First-principles data

BeZn3Te4 (P-43m), Se substituting for Te, 1 in 16 by GW (G0W0@r²SCAN) => theoretical largest Eg near the Fermi energy 2.743 eV, theoretical energy gap between occupied and unoccupied states 2.743 eV
InTeS2 (#166) by BLYP => electronic DOS in a window of about ±0.2 eV centered on the Fermi energy 0.362 states/eV per atom, average Fermi velocity 5.149 10⁵ m/s
CsRb2YI6 (R3), Te substituting for I (site 1 of 2), 1 in 18 by r²SCAN => ΔE_sub 2.28 eV
ZrTiN2 (I41/amd), (001) surface, 4.4 Å film by r²SCAN => specific surface energy 1.54 J/m²
Pb6S5 (#12) by r²SCAN => theoretical energy gap between occupied and unoccupied states 0.000 eV
NiNb4P (#124), (1 0 1) facet, 3.8 Å thick film by r²SCAN => specific surface energy 2.21 J/m²
V2SiN2S2 (P-6m2), (11-20) surface, 6.0 Å film by HSE06 (remark: doubtful) => theoretical direct band gap 0.672 eV
Ca5Ir3O12 (P-62m), Se substituting for O (4-fold site), 1 in 24 by r²SCAN => lattice constant a 9.462 Å, c-axis lattice parameter 3.212 Å, average distance from the dopant site to its 2 nearest neighbors 2.411 Å, lattice volume change on a per-atom basis 3.090 %
TaNbCo4 (P-6m2) by r²SCAN => electronic DOS in a window of about ±0.4 eV centered on the Fermi energy 1.177 states/eV per atom, spin polarisation near the Fermi level -17.32 %, largest atomic spin magnetic moment 1.775 μB
Zn2HgS2Se (#160), (11-20) facet, 3.9 Å thick film by r²SCAN => ionization potential (IP) 6.25 eV
MoHf2Ti2C5 (#166), B_i^{×}, supercell of 40 atoms by r²SCAN => electronic DOS in a window of about ±0.4 eV centered on the Fermi energy 0.260 states/eV per atom
Mn2PbBr6, ultrathin sheet by HSE06 => theoretical largest Eg near the Fermi energy 4.374 eV, theoretical energy gap between occupied and unoccupied states 4.374 eV, largest atomic spin magnetic moment 4.578 μB
Ni2TiHf, (11-20) thin film, slab thickness of about 8 Å, surface indexed in the ordered cell by r²SCAN => electronic DOS in a window of about ±0.2 eV centered on the Fermi energy 0.800 states/eV per atom
V-phase AlSc2Si2 by r²SCAN => electronic DOS in a window of about ±0.2 eV centered on the Fermi energy 0.303 states/eV per atom
Pt7Au2 (P-31m) by PBEsol => ΔHf 0.04 eV/atom
InPdTi6 (#200), Au_Pd, 1-in-4 replacement by r²SCAN-L (remark: doubtful: it includes the strain energy of another functional's geometry) => ΔE_sub -0.14 eV